compound  symmetry  functional  enthalpy of formation [eV/atom]
AgAlO2  Pna21  r²SCAN  -2.1
rhombohedral PbCdSe$_{2}$  R3m  MACE-MPA-0 (machine-learned potential)  -0.5
tetragonal CaLuS$_{2}$  P4/mmm  LDA  -2.2
Hf2TiSe4Te2  P3m1  rVV10  -1.0